According to r2SCAN+rVV10, monoclinic In2Sn2S5 [No. 12] has a number of electrons in occupied 3p states per S atom of 4.6 and an occupied S 3p band centre relative to the VBM of -3.59 eV.